Within r2SCAN, an In atom (bonded to 6 O; 3.48 Å from the defect) at an O vacancy holding one H (charge +1; as H on metal; the missing O was bonded to 2 In and 1 Ga; nearest metals In at 2.0 Å, Ga at 2.0 Å, In at 2.1 Å, Ga at 3.0 Å and In at 3.5 Å) in InGaZnO₄ (amorphous, low density, 5.24 g/cm³) (remark: not checked against measurements; a learned potential made the glass; without the cell's charged background, about 0.2 eV higher per unit of positive charge; with the core hole its sign may differ) is found to have an In 1s binding energy shift in the initial-state approximation, relative to the In mean in the pristine film of 0.01 eV and an In 1s binding energy shift without final-state effects, relative to the same atom in the absence of the defect of 0.00 eV. Within rev-vdW-DF2, BOC(CF3)(CHC(CF3)(O)) adsorbed on Ir(211) is found to have a d(B_ads–Ir_surf), shortest of 2.08 Å, a d(C_ads–Ir_surf), shortest of 2.13 Å, a d(O_ads–Ir_surf), shortest of 1.99 Å, an internal B-O bond length of the adsorbate of 1.34 Å, a longest intra-adsorbate O-C bond length of 1.47 Å and a maximum C-C bond length within the adsorbate of 1.56 Å. gaseous WOS2 (name: oxodisulfidotungsten) was studied in ωB97X-D3(BJ), where its mode 1 harmonic frequency (6 modes sorted low to high) equals 171 cm⁻¹, its mode 2 harmonic frequency (6 modes sorted low to high) equals 218 cm⁻¹, its mode 3 harmonic frequency (6 modes sorted low to high) equals 286 cm⁻¹, its mode 4 harmonic frequency (6 modes sorted low to high) equals 561 cm⁻¹, its mode 5 harmonic frequency (6 modes sorted low to high) equals 570 cm⁻¹ and its mode 6 harmonic frequency (6 modes sorted low to high) equals 1034 cm⁻¹. thermal ALD of NiSi2 on Si-terminated NiSi2(111) from Ni(CH2CHCH2)Cp, then Si2Cl6, then H2 (doses: 10 Pa for 2 s then 100 Pa for 10 s then 100 Pa for 10 s, with 5 s purges) was studied in a mean-field microkinetic model on RPBE//rev-vdW-DF2 (worse than guessing on published processes) (remark: this model missed its lab check; growth from the precursor alone may be false; the model has no sink for the precursor's carbon, so any that stays limits growth; saturation is unsure, as dense layers rebuild the surface; no growth of NiSi2, with solid SiC favoured; that may be false, as this functional puts deposition too far uphill), where its net Ni loading per cycle at T = 100 °C equals 0.00 atoms/nm² and its net Si loading per cycle at T = 100 °C equals 0.00 atoms/nm². the gas-phase reaction TeH(OEt) → Te + EtOH was studied in r2SCAN-D4//PBE0-D3(BJ) (remark: not checked against measurements; spin-orbit coupling is treated only roughly), where its reaction enthalpy change, ΔH_rxn (298 K) equals 49.4 kJ/mol. gaseous V(O)Me (name: methyloxovanadium) was studied in ωB97M-V//ωB97X-D3(BJ), where its energy of the optimised cation relative to the vertically ionised molecule equals -0.38 eV and its E(anion//anion) − E(anion//neutral) equals -0.09 eV. Within r2SCAN-D4//ωB97X-D3(BJ), the gas-phase dissociation Ru(C2H4)(CO)2 → Ru(CO)2 + C2H4 (remark: not checked against measurements) is found to have a bond dissociation energy at 0 K of 1.74 eV. the gas-phase reaction Ga(iPr)3 → GaH(iPr)2 + propene was studied in transition-state theory on ωB97M-V//PBE0-D3(BJ) (remark: not checked against measurements), where its decadic logarithm of k∞ in s⁻¹ at a temperature of 200 °C equals -2.5, its decadic logarithm of k∞ in s⁻¹ at a temperature of 300 °C equals 0.3 and its decadic logarithm of k∞ in s⁻¹ at a temperature of 400 °C equals 2.2. Within r2SCAN+rVV10, the reaction O-[C6H15Si]* + Ru(EtCp)2 → O-Ru(EtCp)* + [C6H15Si]EtCp (Ru(EtCp)2 = bis(ethylcyclopentadienyl)ruthenium) at a full inhibitor layer of butyl(dimethylamino)dimethylsilane (bound by SiMe2(nBu)(NMe2) + H* → SiC6H15* + C2H7N; 0.7 per nm²) on methylated amorphous SiO2 (a model of SiOCH), with 2.8 Si-CH3 and 1.4 OH per nm² (1.45 nm² cell) (remark: not checked against measurements; a higher saddle may lie on the way; from a constrained structure, not a true saddle; one patch of a glass that a learned potential made; the slab may have a lower form) is found to have an E_TS relative to the separated reactants of 3.08 eV and an E_TS − E_IS, with the adsorbed state as initial state (IS) of 3.78 eV. the gas-phase reaction Mg(OiPr)2 → Mg(OH)(OiPr) + propene was studied in ωB97M(2)//PBE0-D3(BJ) (remark: not checked against measurements), where its enthalpy of activation at 298 K (one step) equals 261.7 kJ/mol. the gas-phase ion-pair formation e⁻ + YCl3(AsH3) → YCl2(AsH3)⁺ + Cl⁻ + e⁻ was studied in CCSD(T)//ωB97X-D3(BJ) (remark: not checked against measurements), where its 0 K thermochemical limit for the reaction equals 7.82 eV. Within r2SCAN+rVV10, the reaction SiMe2(NMe2)2 → SiMe2(NMe2)* + NMe2* (SiMe2(NMe2)2 = bis(dimethylamino)dimethylsilane) on amorphous HfO₂ with 6.7 OH/nm² (simulation cell cross-section 1.19 nm²) (remark: not checked against measurements; one patch of a glass that a learned potential made; other bonds change too) is found to have a ΔE_rxn (separated reactants → adsorbed products, surface annealed) of -0.83 eV. a shorted capacitor of tetragonal (P4mm) BaTiO3 (001) between TiN(001) electrodes (17 cation planes thick, ending in BaO, rock-salt TiN strained to fit the film, abrupt single-domain model) was studied in r2SCAN+rVV10 (remark: the same calculation in HSE06 missed its lab check; the electrode is strained by up to 6.1%; carriers spilled into the film in r2SCAN+rVV10, so barriers and fields reflect a pinned band edge, not the interface), where its φ_Bn at the interface where P points from the electrode into the film equals -0.46 eV, its electron Schottky barrier height with polarization pointing toward the interface equals 0.00 eV, its hole injection barrier at the electrode from which the polarization points away equals 2.70 eV and its hole barrier height for polarization directed toward the interface equals 2.23 eV. Antimony at the magnesium position in rutile MgF₂ (P4₂/mnm, No. 136) was studied in r2SCAN with HSE06 band edges, where its maximum stable charge state equals 3 e and its lowest charge state that is stable equals -3 e. Within r2SCAN + Boltzmann transport with a constant mean free path, intermetallic LuZn₁₂ (I4/mmm, No. 139) (at the r2SCAN equilibrium geometry) (remark: this method missed its lab check; the mean Hall coefficient's sign depends on the scattering that is assumed; the bands' parts of the mean Hall coefficient nearly cancel, so unequal scattering could change even its sign) is found to have an ordinary low-field Hall coefficient R_H for B ∥ a at 295 K (negative for electrons) of -0.671 ×10⁻¹⁰ m³/C, a weak-field ordinary Hall constant at 295 K for a c-axis field (positive if hole-like) of 4.34 ×10⁻¹⁰ m³/C and an ordinary R_H at 295 K (low-field limit, directional average, negative if electron-like) of 1.00 ×10⁻¹⁰ m³/C. Oxygen at the selenium position complexed with a tungsten vacancy defect in 2H-WSe₂ (P6₃/mmc, No. 194) (2H polytype, at the measured lattice, charge 0, Cs symmetry, local vibrational mode: the 4th highest of 4, mostly of atoms other than the defect's O, in a phonon gap) was studied in r2SCAN (remark: its lab check passed, but had no case like this; the ground state's spin is unsure), where its harmonic wavenumber equals 153 cm⁻¹. An O atom (bonded to 3 In and 1 Zn; 3.26 Å from the defect) at an O vacancy (charge 0; the missing O was bonded to 1 In, 2 Ga and 1 Zn; nearest metals Ga at 1.6 Å, In at 1.7 Å, Ga at 2.5 Å, Zn at 2.6 Å and In at 3.8 Å) in a-InGaZnO (In:Ga:Zn = 1:2:1) was studied in HSE06 on r2SCAN geometries (remark: such values missed their lab check; a learned potential made the glass), where its C_Q (e²qQ/h) of ¹⁷O equals -3.67 MHz. Within optB88-vdW//r2SCAN+rVV10, the reaction RuCp2 → C10H9Ru* + H* (by C-H scission; RuCp2 = bis(cyclopentadienyl)ruthenium) at a full inhibitor layer of 3-hexyne (bound by hexyne → C6H9* + ½ H2; 3.2 per nm²), less one molecule per cell, on bare Ru(0001) surface (simulation cell cross-section 1.57 nm²) (remark: not checked against measurements; an unconfirmed saddle) is found to have an E_TS relative to the separated reactants of 0.84 eV, an E_TS − E_IS, with the adsorbed state as initial state (IS) of 1.50 eV and a ΔE‡ shift of the TS level by the inhibitor (inhibited − uninhibited, best site on each) of 2.40 eV. Within ωB97M-V//ωB97X-D3(BJ), gaseous MnI(CO)2 (name: dicarbonyliodomanganese) (remark: not checked against measurements; spin-contaminated) is found to have an AEA of 1.69 eV. an intermediate of the gas-phase ligand exchange TiCl4 + Al(C2H5)3 → Ti(C2H5)Cl3 + Al(C2H5)2Cl (singlet, with both the old and the new bonds) was studied in ωB97X-D3(BJ), where its entropy change from the isolated reactants at 298 K and 1 bar equals -196.8 J/(mol K), its length of the additional Ti-Al bond between the two reactants equals 2.61 Å, its Ti–Al Mayer BO (additional inter-reactant bond) equals 0.23, its length of the additional Ti-C bond between the two reactants equals 2.47 Å, its Ti–C Mayer BO (additional inter-reactant bond) equals 0.46 and its overall charge on the first reactant's atoms by Hirshfeld (stockholder) partitioning equals -0.17 e. the gas-phase electron-impact dissociative ionization e + MoClBr₂ → MoBr₂⁺ + Cl + 2e was studied in PBE0-D3(BJ)//ωB97X-D3(BJ) (remark: not checked against measurements), where its 0 K thermochemical limit for the reaction equals 12.34 eV. Within r2SCAN, a Zn atom (bonded to 4 O and 1 H; to 4 O without the defect; 1.91 Å from the defect) at interstitial H (charge -1; as H on metal; nearest metals Zn at 1.7 Å, Zn at 1.9 Å, Zn at 2.3 Å, Zn at 2.6 Å and Zn at 3.1 Å) in amorphous In-Zn mixed oxide with a molar In-to-Zn ratio of 1:5 (remark: not checked against measurements; a learned potential made the glass; usually not the lowest form at this charge; without the cell's charged background, about 0.2 eV higher per unit of positive charge; with the core hole its sign may differ) is found to have a Zn 1s binding energy shift in the initial-state approximation, relative to the Zn mean in the pristine film of 0.11 eV and a Zn 1s binding energy shift without final-state effects, relative to the same atom in the absence of the defect of 0.00 eV. SiBr₃CH₃(ads) → SiBr₂CH₃(ads) + Br(ads) on Si-terminated TaSi₂(101̄2) was studied in harmonic transition-state theory on RPBE//rev-vdW-DF2 (remark: the reactant is unbound in this method, so this means little), where its lg(k_fwd/s⁻¹) at 200 °C equals 5.6, its lg(k_fwd/s⁻¹) at 300 °C equals 6.8 and its lg(k_fwd/s⁻¹) at 400 °C equals 7.6. An O atom (bonded to 1 In, 1 Ga and 2 Zn; 3.66 Å from the defect) at interstitial H (charge -1; as a hydroxyl; nearest metals Zn at 2.4 Å, Zn at 2.5 Å, Ga at 2.5 Å, Ga at 2.8 Å and In at 3.2 Å) in a-InGaZnO (In:Ga:Zn = 1:1:4) was studied in r2SCAN (remark: not checked against measurements; a learned potential made the glass; it may ionize in a larger cell; metals trap two of the electrons, and in HSE06 such forms are almost never as stable as charge +1; includes a lasting rearrangement of the glass; without the cell's charged background, about 0.2 eV higher per unit of positive charge; with the core hole its sign may differ), where its O 1s binding energy shift in the initial-state approximation, relative to the O mean in the pristine film equals 0.06 eV and its O 1s binding energy shift without final-state effects, relative to the same atom in the absence of the defect equals -0.04 eV.